First-principles data

Task: estimate the PBE result for Hf substituting for Zr (14-fold site) in Zr5AgSb3 (P63/mcm) (5% Hf).
Answer: electronic DOS in a window of about ±0.4 eV centered on the Fermi energy 0.654 states/eV per atom